Calculations on Cl in place of one W atom in the top plane of the W(110) surface (Cl relaxes off the site) with rev-vdW-DF2 yield a height of Cl above the clean surface's top atoms of 1.52 Å, a displacement of Cl from the lattice site of 2.02 Å, a distance from Cl to the nearest W of 2.45 Å, a Bader charge of Cl of -0.61 e and a largest displacement of a host atom of 0.09 Å.

With rev-vdW-DF2, we obtain for Cl in place of one Si atom in the top plane of the Si-terminated hexagonal MoSi2(10-11) surface (Cl relaxes off the site) (remark: metastable, as the impurity lies lower away from the site) a height of Cl above the clean surface's top atoms of 1.02 Å, a displacement of Cl from the lattice site of 2.18 Å, a distance from Cl to the nearest Si of 2.23 Å, a distance from Cl to the nearest Mo of 2.60 Å, a Bader charge of Cl of -0.66 e and a largest displacement of a host atom of 0.20 Å.